Formula & Symmetry & Case & Functional & Remark & Result \\
\hline
ordered Hf0.5Zr0.5O2 & Pc & Ti_Hf–Ga_Hf pair, polar orthorhombic phase, Hf and Zr in alternate (001) planes, charge 0, spin 1/2, about C1 symmetry, nucleus: O with 2 Hf at 2.06 to 2.13 Å and 1 Zr at 2.17 Å, 4.77 Å from the atom with the most spin & DFT-HSE06 & a lower, rearranged state exists & net p spin on the atom (in its PAW sphere) 0.025 electrons \\
lone Mo adatom on the Ag-alloyed Al(111) surface, with Ag in 25% of top-layer sites & - & - & RPBE & not checked against measurements; the search for paths was incomplete; a lower route may have been missed; a lower site may have been missed; the adatom is metastable, as it's lower once it enters or rearranges the surface; functionals disagree on its spin; the added element's arrangement is assumed & hopping diffusion barrier in the easiest direction 0.422 eV \\
amorphous In-Ga-O with In:Ga = 1:2 & - & Ga atom (bonded to 4 O at 1.83 to 1.89 Å), defect-free, quenched sample 4 & DFT-r2SCAN & such values missed their lab check; a learned potential made the glass & quadrupole coupling C_Q of ⁷¹Ga -18.7 MHz; field-gradient asymmetry η 0.84 \\
N at an O site in the (110) twin boundary of the monoclinic HfO2 polymorph & - & substituting on the most compressed O site, charge -1, one solute atom per 1.15 nm² & DFT-r2SCAN & not checked against measurements; no finite-size charge correction & segregation energy from a substitutional site in bulk HfO2 (negative if bound) 0.01 eV \\